First-principles data

At the MACE-MPA-0 (machine-learned potential) level, NaCl-type magnesium selenide shows a mean atomic volume of 21 A^3/atom.